Simulation summary

compound; symmetry; functional; remark; result
Zn4STe3; Pmm2; PBEsol; -; "density 5.495 g/cc; mean nearest-neighbor separation 2.480 Å; lattice parameter along the a axis 4.174 Å; lattice parameter b 8.367 Å; c 5.853 Å; average Zn-site bond length (4 nearest neighbors) 2.556 Å"
N2NbV; Pmma; vdW-DF-cx; doubtful: it includes the strain energy of another functional's geometry; energy difference ΔE with respect to the P-6m2 ordered configuration -13.97 meV atom⁻¹